Computed values

Calculations on GaAlAsSb (P3m1) with r2SCAN (remark: without LO-TO splitting) yield a top optical phonon of 325 cm-1.
With LDA, we obtain for tetragonal TiGe2 (I4/mmm, #139) (remark: without LO-TO splitting) a top optical phonon of 205 cm-1.
With PBEsol, we obtain for tetragonal Ta2V (P4/nmm, #129) (remark: without LO-TO splitting) a top optical phonon of 226 cm-1.
Calculations on tetragonal BaMgAl3 (I-4m2, #119) (+1% uniaxial strain along [100]) with r2SCAN (remark: without LO-TO splitting) yield a top optical phonon of 310 cm-1.